At the r2SCAN+rVV10 level, Pb5Cu2Cl12 (lead copper chloride) [C2/m] shows an energy above hull of 74 meV/atom, a cohesive energy of 3.30 eV/atom, a density of 5.12 g/cm³ and a formation energy with spin-orbit coupling of -1.134 eV/atom.